DFT results

crystal  space group  theory  remark  formation energy from the elements [eV/atom]
Rb2GeClBr3  Immm  DFT-HSE06  -  -1.43
Ba3SrPt4Te4  C2/m  DFT-HSE06  -  -1.33
LiBa3SrBi3O12  R-3m  optB88-vdW  doubtful: it includes the strain energy of another functional's geometry  -1.98
monoclinic BaCaCo5Ge4  Cm  GAM  doubtful: it includes the strain energy of another functional's geometry  0.00